{"formula": "Bi-doped polar orthorhombic Hf0.5Zr0.5O2 (Pca2₁) with Bi on 12.5% of cation sites and charge-compensating vacancies on 3.12% of O sites", "case": "mechanically free, single Hf14Zr14Bi4O62 SQS, monodomain, long axis as 1, polarization as 3, sign of P taken from the fluorite reference", "xc": "LDA", "remark": "not checked against measurements", "piezoelectric constant e33 [C/m²]": -1.63, "piezoelectric constant e31 [C/m²]": -1.28, "piezoelectric constant e32 [C/m²]": -1.64, "piezoelectric constant e15 [C/m²]": -0.27, "piezoelectric constant e24 [C/m²]": 0.73}